Computed values

PBEsol gives the open step along [11-2] on the (111) surface of Pt (Fm-3m) (unreconstructed, one layer high, from the vicinal (354) surface with terraces 11.1 Å wide, for the Pt atom with 11 neighbours within 3.32 Å) an atomic shift from the bulk-truncated position perpendicular to the vicinal plane (positive toward the vacuum) of 0.12 Å, a mean bond strain with respect to the bulk crystal of 0.8 % and an εd − EF (occupied states only) of -3.06 eV.

r2SCAN predicts that the (10-10) surface of SiC (P63mc) (6H polytype, 16.0 Å slab, relaxed in the 1×1 cell, a cut that shares one atomic plane's atoms between the two sides, with Si and C outermost on both sides, for the Si atom 0.12 Å below the outermost atom) (remark: may depend on the slab's thickness) has an outward displacement from the ideal bulk position of -0.22 Å, an in-plane displacement from the bulk position of 0.11 Å, a Bader charge of 2.48 e, a nearest Si–C separation of 1.716 Å and an atomic magnetic moment of 0.00 μ_B.

r2SCAN predicts that a Hf(10-11) slab (P6₃/mmc) (17.0 Å thick slab, relaxed (1×1) surface, cleaved between atomic layers 2.02 Å apart, Hf atom 0.39 Å below the topmost atom) (remark: r2SCAN probably overstates the clean faces' magnetism) has an outward displacement from the ideal bulk position of -0.08 Å, an in-plane displacement from the bulk position of 0.08 Å, a Bader charge of 0.06 e, a closest Hf–Hf separation of 3.066 Å and an atomic magnetic moment of 0.17 μ_B.

r2SCAN gives a RuTi(100) slab (Pm-3m) (15.3 Å slab cleaved between layers 1.53 Å apart to expose Ti and Ru on opposite faces, positions optimized in the 1×1 cell, titanium lying 1.25 Å below the highest atom of the ruthenium face) (remark: r2SCAN probably overstates the clean faces' magnetism) an outward displacement from the ideal bulk position of 0.07 Å, an in-plane displacement from the bulk position of 0.00 Å, a Bader charge of 1.40 e, a nearest Ti–Ru separation of 2.503 Å and an atomic magnetic moment of 0.00 μ_B.

r2SCAN gives a TiO₂(101) slab (P4₂/mnm) (rutile-type structure, 17.4 Å slab, relaxed in the 1×1 cell, cut between atomic planes 0.97 Å apart, with O outermost on both sides, on one of the slab's two faces, for the O atom 1.45 Å below the outermost atom) (remark: may depend on the slab's thickness) an outward displacement from the ideal bulk position of 0.03 Å, an in-plane displacement from the bulk position of 0.02 Å, a Bader charge of -1.21 e and a nearest O–Ti separation of 1.877 Å.

PBEsol predicts that a kink in the B step (close-packed, with a triangular microfacet) on the (111) surface of Ir (Fm-3m) (unreconstructed, from the vicinal (17 19 9) surface with kinks 12.2 Å apart and terraces 7.8 Å wide, for the Ir atom with 8 neighbours within 3.25 Å) has an atomic shift from the bulk-truncated position perpendicular to the vicinal plane (positive toward the vacuum) of -0.10 Å, a mean bond strain with respect to the bulk crystal of -1.6 % and an εd − EF (occupied states only) of -3.07 eV.

PBEsol predicts that a kink in the step along [1-11] on the (110) surface of NiAl (Pm-3m) (unreconstructed, from the vicinal (10 7 -2) surface with kinks 11.6 Å apart and terraces 8.5 Å wide, the sort of kink that has 0.5 more Al atoms than the crystal and its terraces would have, mean over the Ni atoms with 12 neighbours within 2.98 Å) has an atomic shift from the bulk-truncated position perpendicular to the vicinal plane (positive toward the vacuum) of 0.03 Å, a mean bond strain with respect to the bulk crystal of 0.1 % and an εd − EF (occupied states only) of -2.17 eV.

r2SCAN gives a Pt₃Ti(100) slab (Pm-3m) (L1₂, asymmetric 15.7 Å slab, p(1×1) relaxed, cleavage between layers spaced 1.96 Å, mixed Pt/Ti and pure Pt terminations, on the Pt-terminated face, the Ti atom lying 1.72 Å beneath the outermost atom) an outward displacement from the ideal bulk position of 0.13 Å, an in-plane displacement from the bulk position of 0.00 Å, a Bader charge of 1.69 e and a nearest Ti–Pt separation of 2.607 Å.

PBEsol gives the step running along the [010] direction on the (100) facet of Ni (Fm-3m) (vicinal (401), 6.9 Å terraces, step height 1 ML, no reconstruction, Ni site with CN = 9 for r_cut = 2.94 Å) an atomic shift from the bulk-truncated position perpendicular to the vicinal plane (positive toward the vacuum) of 0.03 Å, a mean bond strain with respect to the bulk crystal of -0.4 %, an εd − EF (occupied states only) of -1.79 eV and an atomic magnetic moment of 0.70 μ_B.